Q: What does r²SCAN give for ordered PbS0.5Se0.5 in No. 166?
A: The energy relative to the Pmn21 structure is -6.51 meV/atom.